DFT results

formula, symmetry, system, theory, remark, result
gas-phase reaction Zr(OH)3 → Zr(OH)2 + OH, -, -, PBE0-D3(BJ), -, "Zr-L bond length in the reactant (L = leaving ligand, bound through O) 1.923 angstrom; cumulative Wiberg-Mayer bond order of the leaving ligand to the remaining fragment 1.01; relaxed force constant of the bond that breaks 387 N/m; Bader charge of the leaving ligand in the reactant -0.70 e; electronic dissociation energy with fragments kept at their geometries in the reactant 566 kJ mol⁻¹"
beta-Si3N4, -, "C at the Si position (C_Si), in its lowest form at each charge", DFT-HSE06, not checked against measurements, "relaxation volume ΔV_rel of the 0 charge state -11.4 Å³; strain derivative of the formation energy in charge state 0 under tensile biaxial strain in the (001) plane 283 meV/%; minimum ∂E_form/∂ε over orientations, uniaxial tension along [100] with lateral relaxation, charge state 0 65 meV/%; highest slope of formation energy vs. tensile strain among defect orientations, uniaxial stress along [100], charge 0 95 meV/%"
CH2NHC on the (10-11) surface of ruthenium, -, -, rev-vdW-DF2, this method missed its lab check, "energy of formation from CH4(g), NH3(g) and H2(g) 1.58 eV"
phosphosilicate glass with one P to eight Si (modelled as Si32P4O74), -, one HCl molecule, PBE0-D3(BJ) on r²SCAN+rVV10 geometries, "not checked against measurements; the glass is a bond-switching model; for the intact gas, which may also react with the glass", "E_sol (most stable site, vs. free gas, < 0 if bound, median of 5 cells) -0.45 eV"
wurtzite AlN, -, "H–H defect pair (H_i–H_i), charge -1, spin 1/2, about C3v symmetry, nucleus: Al with 4 N at 1.88 to 1.89 Å, 3.83 Å from the atom with the most spin, mean of 3 alike", r²SCAN on HSE06 geometries, this charge is never the stable one; the isotropic part lacks core polarization, a_iso(²⁷Al) 3.06 MHz; b(²⁷Al) = (A∥ − A_iso)/2 0.56 MHz
2H-WS2, -, "H in an interstitial position (H_i), 2H polytype, at the measured lattice, charge -1, Cs symmetry, local vibrational mode: the 2nd highest of 4, a bend or wag of H across its bond to S", DFT-PBEsol, -, vibrational frequency in the harmonic approximation 721 cm^-1
Cu, Fm-3m, "in biaxial tension in (110), equal strains in the plane, free along its normal", DFT-r2SCAN, past the first instability in r2SCAN, length of the most stretched Cu–Cu bond at 8% biaxial strain 2.729 angstrom; length of the most stretched Cu–Cu bond at 10% biaxial strain 2.779 angstrom; length of the most stretched Cu–Cu bond at 12% biaxial strain 2.830 angstrom; length of the most stretched Cu–Cu bond at 14% biaxial strain 2.880 angstrom; length of the most stretched Cu–Cu bond at 16% biaxial strain 2.931 angstrom; length of the most stretched Cu–Cu bond at 18% biaxial strain 2.982 angstrom
diamond cubic Si, Fd-3m, "Al on Si's site next to S on Si's site, charge 0, spin 1/2, about Cs symmetry, nucleus: Si with 3 Si at 2.32 Å, with the most spin", DFT-HSE06, the isotropic part lacks core polarization, isotropic part of the ²⁹Si hyperfine tensor -147 MHz; axial component b of the ²⁹Si hyperfine tensor (A∥ = a + 2b) -41.5 MHz
the aqueous reaction H3PO4 + Hf(OH)3(OHfF(OH)2) → P(O)(OH)2(OHfF(OH)2) + Hf(OH)4, -, "undissociated molecules at 1 mol/L in pure water, no explicit solvent", ωB97M-V/C-PCM//B3LYP-D4, checked against only a few measurements, reaction free energy at 25 °C -3.9 kJ mol⁻¹
wurtzite AlN with 12.5% Ga and 12.5% La on the cation sublattice, -, "stress-free, one quasi-random Al36Ga6La6N48 cell", r²SCAN+rVV10, -, "average Born dynamical charge of N transverse to the c axis -2.76 e; average Born effective charge of N, ∥ c -2.89 e"
cubic NiAl, Pm-3m, "Co at the Al position (Co_Al), rich limits set by the pure elements or spontaneous vacancies, ignoring other compounds", PBEsol on r²SCAN geometries, not checked against measurements, dissolution energy of Co from bulk Co (Ni-rich) 0.43 eV; dissolution energy of Co from bulk Co (Al-rich) 1.55 eV
La-for-Hf substitution in a monoclinic HfO2(001) stack with TaC(001) electrodes on both sides, -, "8.4 Å from the electrode's outer plane at interface 1, in the monoclinic HfO2, at a site bonded to 7 O, 7.5×10¹³ per cm²", DFT-HSE06, one site in one model; a hybrid's energy for a metal is a doubtful reference; not checked against measurements, "defect formation energy (DFE) at the electrode's EF, w.r.t. La(dhcp) and Hf(hcp) 0.18 eV"
gaseous HfCp2(OH)2, -, name: bis(cyclopentadienyl)dihydroxohafnium, ωB97X-D3(BJ), -, length of the shortest bond between central Hf and ligand C 2.519 angstrom; longest Hf–C distance from the central atom to a ligand 2.542 angstrom; Hf–O distance (center to ligand) 1.996 angstrom; Cp–Hf–Cp bond angle 129 °; min ∠(Cp–Hf–O) 103 °; largest cyclopentadienyl–Hf–O angle 108 °
gas-phase reaction InMe2(nPr) → InMe2 + nPr, -, -, a collision-limit estimate on r²SCAN-D4//PBE0-D3(BJ), not checked against measurements, upper bound on log10(k∞/s⁻¹) at 200 °C -4.7; upper bound on log10(k∞/s⁻¹) at 300 °C -0.5; upper bound on log10(k∞/s⁻¹) at 400 °C 2.5
single Sn atom on freestanding monolayer 1H-MoSe2 with one Mo and three adjacent Se atoms removed from the upper face, -, -, r²SCAN+rVV10, not checked against measurements; the top is a crossing of two electronic states; assumes that the spin changes freely; leaving the opening costs more, "ΔE‡ for downward passage through the sheet, relative to the landing site on the upper face 0.35 eV; Eb(bottom→top) through the sheet, referenced to the landing site 0.43 eV"
CHCl2I⁺ → CHClI⁺ + Cl (gas phase), -, -, ωB97M-V//ωB97X-D3(BJ), not checked against measurements, dissociation energy D_0 1.41 eV
aqueous [In(C2H7O7P2)(H2O)4]²⁺, -, "octahedral, singlet, ligand bound by 2 phosphoryl O, protonated at alcohol O and phosphoryl O ×3; ligand, in any protonation state: 1-hydroxyethane-1,1-diphosphonate", ωB97M-V/SMD//B3LYP-D4 with no outer waters, -, lowest Wiberg bond order from In to the ligand's phosphoryl O 0.36; highest Wiberg bond order from In to the ligand's phosphoryl O 0.40; lowest In–H2O bond order (Wiberg) 0.31; highest Wiberg bond index (WBI) between In and a coordinated water molecule 0.32
bare Mo(110), -, "reaction F* + SiMe3* → SiMe3F (ligand's removal by a reducing agent's fragment; following SiMe3F → SiMe3* + F*; the grafted Si is bonded to three Mo of the surface), 1.12 nm² cell", transition-state theory on r²SCAN+rVV10, not checked against measurements, log10(k/s⁻¹) at 100 °C -6.0; log10(k/s⁻¹) at 200 °C -2.1; log10(k/s⁻¹) at 300 °C 0.4; log10(k/s⁻¹) at 400 °C 2.2
amorphous In-Ga-Zn oxide (In:Ga:Zn = 1:2:1), -, "Zn atom (with a share of the trapped electrons; neighbours O at 1.98, 2.12 and 2.18 Å; nearest metal Zn at 2.47 Å; 3.6 Å from the defect) at interstitial H (charge -1; as a hydroxyl; nearest metals Ga at 2.5 Å, Ga at 2.6 Å, Ga at 2.6 Å, In at 2.7 Å and Ga at 3.4 Å)", DFT-r2SCAN, "such values missed their lab check; a learned potential made the glass; metals trap two of the electrons, and in HSE06 such forms are almost never as stable as charge +1; includes a lasting rearrangement of the glass; the sign means little, as η is near 1", C_Q (e²qQ/h) of ⁶⁷Zn 27.5 MHz; quadrupole asymmetry parameter η 0.87
gas-phase ion-pair formation e⁻ + IrCp(NCMe) → IrCp⁻ + MeCN⁺ + e⁻, -, NCMe: acetonitrile, B2GP-PLYP-D3(BJ)//ωB97X-D3(BJ), not checked against measurements, thermochemical reaction threshold ΔE(0 K) 12.83 eV
cubic ZnTe, F-43m, "substitutional Co on the Zn site at the (111) intrinsic stacking fault, charge 0", DFT-r2SCAN, not checked against measurements, "E_seg at the site nearest the fault plane, negative for binding 0.023 eV; minimum segregation energy among sites near the fault, negative if attractive 0.006 eV; change in fault energy per 1% of sites, estimated for a dilute random solid solution 0.4 mJ/m²"
an extra Cu atom in amorphous Si3N4, -, mean over cells' lowest sites, r²SCAN+rVV10 on r²SCAN geometries, "not checked against measurements; a learned potential made the glass; the guest binds to a flaw of the glass in some cells; a charge between them is left out, as it didn't stay on the guest", (+/−) transition level above the valence band 1.92 eV
Cu2Al3, P-3m1, Al vacancy, RPBE + transition-state theory with r²SCAN vibrations, the same calculation in r2SCAN missed its lab check on diffusion in compounds; its lowest form is Cu vacancy plus Cu on Al's site, base-10 logarithm of the c-axis defect diffusivity in cm²/s at 300 °C -9.1
reaction H2* + O* → OH* + H* on Ru/Si-terminated CsCl-type RuSi(110), -, -, harmonic transition-state theory on optB88-vdW//rev-vdW-DF2, the same calculation in rev-vdW-DF2 missed its lab check on barriers, "log₁₀(k1/s⁻¹), forward step, per site with θ = 1 for each adsorbed reactant, T = 200 °C 5.0; log₁₀(k1/s⁻¹), forward step, per site with θ = 1 for each adsorbed reactant, T = 300 °C 6.3; log₁₀(k1/s⁻¹), forward step, per site with θ = 1 for each adsorbed reactant, T = 400 °C 7.3; 300 °C reverse rate constant per site at unit coverages, log10(k/s⁻¹) 4.3"